## rhombohedral Na2PdCl6 [No. 148], two-dimensional structure, 4 layers
DFT (PBEsol) results
electron affinity: 6.0 eV

## tetragonal AgZnAsO4 [No. 82], (100) surface plane, 12.4 Å film
HISS+SOC results
electron affinity: 4.7 eV

## In3BAs2Sb2 [Cm], (010) surface, 8.4 Å film
HISS+SOC results
electron affinity: 3.9 eV

## monoclinic Tl4ZrTe4 [No. 12], (110) surface plane, 4.0 Å film
r²SCAN+rVV10 results
electron affinity: 3.7 eV

## trigonal Ba2SH2 [No. 164], (11-20) surface plane, 8.9 Å film
r2SCAN meta-GGA results
electron affinity: 1.3 eV

## CuHg2InSe4 [Cm], (010) surface, 6.3 Å film
r2SCAN meta-GGA results
electron affinity: 4.3 eV

## tetragonal AuTlS2 [No. 127], (100) surface plane, 14.8 Å film
HISS+SOC results
electron affinity: 4.8 eV

## orthorhombic Ag2SnSe3 [No. 43], (010) surface plane, 12.8 Å film
MS0 results
electron affinity: 4.8 eV

## InGa3Se3S, Zn dopant on a Ga site (Zn_Ga) (next to 1 In, 1 S and 2 Se) in a sheet, 1 in 12
optPBE-vdW results
remark: doubtful
electron affinity: 5.6 eV

## hexagonal Na3Ba3As2Bi [No. 189], (10-10) surface plane, 21.2 Å film
r2SCAN meta-GGA results
electron affinity: 1.5 eV

## rhombohedral Cd4ZnS4Te [No. 160], (11-20) surface plane, 8.3 Å film
HISS+SOC results
electron affinity: 3.7 eV

## Sr2V2O7 [C2/m], (110) surface, 17.6 Å film
mBEEF results
electron affinity: 2.9 eV

## tetragonal AgAlO2 [No. 122], (110) surface plane, 7.0 Å film
r2SCAN meta-GGA results
electron affinity: 4.4 eV

## MgSi2O5 [Cmcm], (001) surface, 4.8 Å film
HSE06 hybrid DFT results
electron affinity: 3.5 eV

## InGa3Se4, two-dimensional structure
DFT-LDA results
remark: doubtful
electron affinity: 4.3 eV

## rhombohedral Mg2Cd3Se3Te2 [No. 160], (11-20) surface plane, 6.6 Å film
TM results
electron affinity: 3.7 eV

## monoclinic Cd5S2SeTe2 [No. 8], (010) surface plane, 8.7 Å film
HSE06 hybrid DFT results
electron affinity: 3.8 eV

## orthorhombic ZrF4 [No. 68], two-dimensional structure, 3 layers
DFT-LDA results
electron affinity: 4.6 eV

## monoclinic PbCdBr2I2 [No. 12], two-dimensional structure, 3 layers
rVV10 results
electron affinity: 4.3 eV

## trigonal SrMg2H6 [No. 162], (11-20) surface plane, 10.2 Å film
DFT (PBEsol) results
remark: doubtful: the cells may differ in a second way, such as a distortion that only some of them made, so their differences needn't come from the stated change
electron affinity: 2.5 eV

## orthorhombic Ca3InN3 [No. 63], (001) surface plane, 7.5 Å film
r2SCAN meta-GGA results
electron affinity: 3.0 eV

## rhombohedral Ga2Al3PAs4 [No. 160], (11-20) surface plane, 6.0 Å film
r2SCAN meta-GGA results
electron affinity: 4.9 eV

## tetragonal CdZn3O4 [No. 121], (100) surface plane, 11.7 Å film
r2SCAN meta-GGA results
electron affinity: 6.1 eV

## tetragonal BeGeSb2 [No. 122], (110) surface plane, 10.3 Å film
r²SCAN+D3(BJ) results
electron affinity: 4.7 eV